[DFT-HSE06] tetragonal LiBaNbO4 (space group I-4): magnetic moment per atom = 0.0 μB per atom
[r2SCAN+U] NaMn2F6 (space group Pc): formation energy = -2.9 eV atom⁻¹
[DFT-r2SCAN] hexagonal NaPd2Tl (space group P63/mmc): magnetic moment per atom = 0.0 μB per atom
[DFT-r2SCAN] orthorhombic HoAu3 (space group Pmmn): crystal density = 16.05 g/cc, decomposition energy (negative if stable) = 33 meV atom⁻¹, total density of states (TDOS) at EF = 0.36 per eV per atom